Calculated properties

Within r2SCAN meta-GGA, the 193Ir Mössbauer spectrum of FePdIrO6 [P-31c] is found to have a δ_IS (Ir, rel. to Ir metal) of 0.09 mm/s, a nuclear quadrupole splitting of Ir of 1.93 mm/s, a V_zz at the Ir nucleus of 12.5 ×10²¹ V/m² and a η of the EFG at Ir of 0.00.

Ag4HgCl7 [P-1] was studied in r2SCAN+rVV10, where its V_zz at the Hg nucleus equals -46.9 ×10²¹ V/m², its η of the EFG at Hg equals 0.24, its magnitude of the Hg quadrupole coupling constant equals 439 MHz and its max. NQR freq. (Hg) equals 221 MHz.

N(O) in Ba2InTaO6 (barium indium tantalate) [Fm-3m] was studied in r2SCAN with HSE06 band edges (remark: further charges may be stable), where its triple donor level (+3/+2) above E_v equals 0.81 eV, its transition level (+2/0) above E_v equals 1.49 eV and its transition level (+2/0) below E_c equals 4.39 eV.

Within r2SCAN + SOC, Ti2CrNiRh2Al2 [P-4m2] is found to have a μ_orb of Cr (spins ∥ c) of 0.007 Bohr magnetons and a m_orb(Cr) for M ∥ a of 0.007 Bohr magnetons.

Within r2SCAN+rVV10, the Mössbauer signal from 197Au nuclei in Ca3Au2Bi2 [Cmmm] is found to have a nuclear quadrupole splitting of Au of 3.77 mm/s, a V_zz at the Au nucleus of 35.2 ×10²¹ V/m² and a η of the EFG at Au of 0.27.

Within r2SCAN + SOC, V2CrAl [P4/mmm] is found to have a μ_orb of Cr (spins ∥ c) of -0.005 Bohr magnetons and a m_orb(Cr) for M ∥ a of -0.005 Bohr magnetons.

Within r2SCAN meta-GGA, a self-trapped electron in Ba2Ti4O9F2 [C2/m] is found to have an activation energy for hopping of 0.05 eV.

ordered W0.75Mo0.25Se2 [P-6m2] was studied in HSE06 + SOC, where its thermopower of the undoped material at 600 K assuming DOS-proportional scattering equals 103 μV/K.